Calculated properties

| formula | space group | theory | average of the 12 shortest interatomic distances from the Ru site [Å] |
|---|---|---|---|
| RuCoNi2 | C2/m | DFT-LDA | 2.485 |